{"formula": "bare Mo(110) versus amorphous SiO2 with 4.1 OH per nm²", "case": "initial uptake of MoO2Cl2 after the inhibitor methanesulfonic acid (100 Pa; a layer with a one-molecule gap in each cell wherever it stays), precursor at 10 Pa", "xc": "transition-state theory on optB88-vdW//r2SCAN+rVV10 (no better than guessing on published processes)", "remark": "r2SCAN+rVV10 missed its lab check on sticking probabilities; first steps on ideal surfaces, not a film's selectivity; one patch of a glass that a learned potential made; the limits are for a further step that takes 1 s or no time; the slab has a lower form; this approach missed its lab check on selectivity; uptake on Mo(110) is rough", "lower limit of log10 r_uptake(Mo(110)) − log10 r_uptake(SiO2) at 250 °C": -4.8, "upper limit of the log10 uptake-rate ratio Mo(110)/SiO2 at 250 °C": 7.0}